Calculated properties

LuO2 (No. 12) by DFT (PBEsol) => low-frequency dielectric constant 11
wurtz-stannite CdCu2SiS4, at 2.5 GPa by DFT (r2SCAN) => low-frequency dielectric constant 9
Ga4AlN3O3 (No. 25) by DFT (PBEsol) => low-frequency dielectric constant 9
Sr2LuSbO6 (C2/m), on the lattice of Sr2LuBiO6 by DFT (r2SCAN) => low-frequency dielectric constant 25; vs measured: unstrained Sr2LuSbO6 (cubic): static permittivity 11.3 (at 1 MHz)